Calculated properties

Compound	Symmetry	Method	Result
Li2AgCrF8	Cmmm	r2SCAN+U	zz component of the Li electric-field-gradient tensor in its principal axis system -0.042 ×10²¹ V/m²; Li quadrupolar asymmetry parameter η_Q 0.69; absolute value of eQV_zz/h at the lithium nucleus 0.041 MHz; highest Li NQR frequency 0.022 MHz; zz component of the Ag electric-field-gradient tensor in its principal axis system 12.2 ×10²¹ V/m²; Ag quadrupolar asymmetry parameter η_Q 0.36
CsAgTe2	C2/m	r2SCAN+rVV10	zz component of the Cs electric-field-gradient tensor in its principal axis system 1.67 ×10²¹ V/m²; Cs quadrupolar asymmetry parameter η_Q 0.33; absolute value of eQV_zz/h at the cesium nucleus 0.138 MHz; highest Cs NQR frequency 0.029 MHz; zz component of the Ag electric-field-gradient tensor in its principal axis system 6.24 ×10²¹ V/m²; Ag quadrupolar asymmetry parameter η_Q 0.04
Mg6PdSb2	P-62m	r²SCAN	zz component of the Pd electric-field-gradient tensor in its principal axis system 6.28 ×10²¹ V/m²; Pd quadrupolar asymmetry parameter η_Q 0.00; absolute value of eQV_zz/h at the palladium nucleus 100 MHz; highest Pd NQR frequency 30.1 MHz; zz component of the Sb electric-field-gradient tensor in its principal axis system -4.71 ×10²¹ V/m²; Sb quadrupolar asymmetry parameter η_Q 0.00
HfNbSe4	C2/m	r2SCAN+rVV10	zz component of the Hf electric-field-gradient tensor in its principal axis system -11.5 ×10²¹ V/m²; Hf quadrupolar asymmetry parameter η_Q 0.33; absolute value of eQV_zz/h at the hafnium nucleus 940 MHz; highest Hf NQR frequency 199 MHz; zz component of the Nb electric-field-gradient tensor in its principal axis system -5.80 ×10²¹ V/m²; Nb quadrupolar asymmetry parameter η_Q 0.36
ScMgIn	P63/mmc	r²SCAN	zz component of the Sc electric-field-gradient tensor in its principal axis system -1.28 ×10²¹ V/m²; Sc quadrupolar asymmetry parameter η_Q 0.00; absolute value of eQV_zz/h at the scandium nucleus 6.79 MHz; highest Sc NQR frequency 1.46 MHz; zz component of the Mg electric-field-gradient tensor in its principal axis system -0.05 ×10²¹ V/m²; Mg quadrupolar asymmetry parameter η_Q 0.00
Rb3N2F9	P321	r2SCAN+rVV10	zz component of the N electric-field-gradient tensor in its principal axis system -12.8 ×10²¹ V/m²; N quadrupolar asymmetry parameter η_Q 0.00; absolute value of eQV_zz/h at the nitrogen nucleus 6.31 MHz; highest N NQR frequency 4.73 MHz
FeCuSb	P4/nmm	r²SCAN	zz component of the Sb electric-field-gradient tensor in its principal axis system -9.91 ×10²¹ V/m²; Sb quadrupolar asymmetry parameter η_Q 0.00; absolute value of eQV_zz/h at the antimony nucleus 130 MHz; highest Sb NQR frequency 39.0 MHz
Mg3PtAl3Ge2	P-62m	r²SCAN	zz component of the Mg electric-field-gradient tensor in its principal axis system -0.92 ×10²¹ V/m²; Mg quadrupolar asymmetry parameter η_Q 0.10; absolute value of eQV_zz/h at the magnesium nucleus 4.45 MHz; highest Mg NQR frequency 1.33 MHz; zz component of the Al electric-field-gradient tensor in its principal axis system 1.36 ×10²¹ V/m²; Al quadrupolar asymmetry parameter η_Q 0.72